Calculated properties

Within r²SCAN+rVV10//rev-vdW-DF2, the reaction Ru(acac)2(CO)2* → Ru(acac)2(CO)* + CO* on Ru(0001) precovered with 5.7 NH per nm² (1.59 nm² cell, acac: acetylacetonate) (remark: the same calculation in rev-vdW-DF2 missed its lab check on clean surfaces' barriers) is found to have an E_TS − E_IS, with the adsorbed reactant as initial state of 0.27 eV. the reaction Ti(CH3CH(CH3)O)4* → Ti(CH3CH(CH3)O)3(CH3C(CH3)O)* + H* on Si-terminated C54-TiSi2(111) precovered with 4.4 I per nm² (1.82 nm² cell) was studied in rev-vdW-DF2 (remark: this method missed its lab check on clean surfaces' barriers), where its E_TS − E_IS, with the adsorbed reactant as initial state equals 1.26 eV and its transition-state energy relative to the gas-phase reactant equals 0.49 eV. the conversion of surface-bound CH3OH to surface-bound CH3O and one H adatom on Mo(110) with acac preadsorbed at an areal density of 2.3 nm⁻² (1.75 nm² cell, acac: acetylacetonate) was studied in optB88-vdW//rev-vdW-DF2 (remark: the same calculation in rev-vdW-DF2 missed its lab check on clean surfaces' barriers; the layer has a lower arrangement that the search missed; the barrier may be too high, as the path starts above the reactants' lowest state), where its E_TS − E_IS, with the adsorbed reactant as initial state equals 0.62 eV and its reverse reaction barrier with respect to separately adsorbed products equals 1.79 eV. the reaction Ru(chd)(CO)3* → Ru(chd)(CO)2* + CO* on Al-terminated RuAl(100) precovered with 14.9 Al per nm² (1.61 nm² cell, chd: 1,3-cyclohexadiene) was studied in r²SCAN+rVV10//rev-vdW-DF2 (remark: the same calculation in rev-vdW-DF2 missed its lab check on clean surfaces' barriers; the surface itself rearranges; the saddle has no imaginary mode on a rigid slab; the layer is metastable; the top lies below the separated reactants or products), where its E_TS − E_IS, with the adsorbed reactant as initial state equals -0.09 eV. the reaction Rh(CH2CHCHCH2)(Cp)* → Rh(Cp)* + CH2CHCHCH2* on Rh(100) was studied in optB88-vdW//rev-vdW-DF2 (remark: the same calculation in rev-vdW-DF2 missed its lab check; an adsorbate's ring lies on the surface, and has nearly left its metal; it probably has a faster way to split), where its E_TS − E_IS, with the adsorbed reactant as initial state equals 0.65 eV. the reaction Ni(acac)* → Ni* + acac* on Al-terminated NiAl(100) (acac: acetylacetonate) was studied in optB88-vdW//rev-vdW-DF2 (remark: the same calculation in rev-vdW-DF2 missed its lab check; the saddle is mainly another motion than the bond's breaking), where its E_TS − E_IS, with the adsorbed reactant as initial state equals 0.23 eV. Within RPBE//rev-vdW-DF2, the reaction Ni(Me-amd)2* → Ni(CH3NC(CH3)NCH2)(Me-amd)* + H* on Ni/Si-terminated NiSi(111) precovered with 3.9 CH3 per nm² (1.54 nm² cell, Me-amd: N,N'-dimethylacetamidinate) (remark: the layer rearranges into a higher form than its reference, and a lower one may exist) is found to have an E_TS − E_IS, with the adsorbed reactant as initial state of 1.12 eV, a transition-state energy relative to the gas-phase reactant of 1.04 eV and a transition-state destabilization relative to the clean surface, both energies referenced to the gas (positive = less stable) of 2.00 eV. Within optB88-vdW//rev-vdW-DF2, the reaction HfCpCl2* → HfCl2* + (Cp)* on Hf/N-terminated HfN(100) (remark: the same calculation in rev-vdW-DF2 missed its lab check; a much lower path may exist; DFT didn't follow the whole path) is found to have an E_TS − E_IS, with the adsorbed reactant as initial state of 1.24 eV.